Calculated properties

The (001) surface of CeAgSi2 (Cmcm) (8.3-Å-thick slab) was studied in HSE03, where its magnetic moment equals 0.26 μB/atom.
Mg substituting for Bi in Sc4ZrNi2Bi (Fmmm) (1 in 4) was studied in DFT-HSE06, where its substitution energy equals 2.23 eV.
Within MACE-MPA-0 (machine-learned potential), the (010) surface of LiVTiSe4 (Cm) (5.2-Å-thick slab) is found to have a surface energy of 0.45 J/m2.
Within r2SCAN+rVV10, a sheet of Ge2Bi2Se5 (P-3m1) (1 layer) is found to have a mean distance to the nearest neighbour of 2.825 Å, a height between the outermost atoms of 13.51 Å and a lattice constant a of 4.055 Å.
Within DFT-r2SCAN, IrCo2Ni2Al5 (P4mm) is found to have a lattice constant a of 2.902 Å, a lattice constant c of 14.26 Å, a density of 7.778 g/cm³, a mean distance to the nearest neighbour of 2.481 Å and a shortest distance between two atoms of 2.463 Å.
TaVB3 (Cmcm) was studied in PET-MAD-S 1.6 (machine-learned potential), where its formation energy equals -0.82 eV/atom.
The (110) surface of TiPdNiAl (F-43m) (12.8-Å-thick slab) was studied in DFT-HSE06, where its calculated band gap equals 0.00 eV.
Within DFT-PBEsol, the (101) surface of ZrV2Ga4 (I4/mmm) (12.0-Å-thick slab) is found to have a surface energy of 1.75 J/m2.